Simulation summary

Sc2ZnO4 (R3m); LDA; mean electron effective mass: 0.79 m_e
Mg2 S1 Se1 (Cm); r2SCAN; mean electron effective mass: 0.25 m_e
Ba2 O9 Sr1 Ti3 (Amm2), -0.5% equibiaxial strain in (001); PBEsol; mean electron effective mass: 0.62 m_e
Ge1 O4 Si1 (P-42_1m), +2% equibiaxial strain in (001); PBEsol; mean electron effective mass: 0.33 m_e
CdZn3S3Se (Pm); GLLB-SC; mean electron effective mass: 0.17 m_e
YAlO3 (R32), -1% uniaxial strain along [0001]; LDA; mean electron effective mass: 0.49 m_e
YAl5N6 (P3m1); PBE; mean electron effective mass: 0.37 m_e
In2 N4 Sc1 Y1 (P2/m); r2SCAN; mean electron effective mass: 0.47 m_e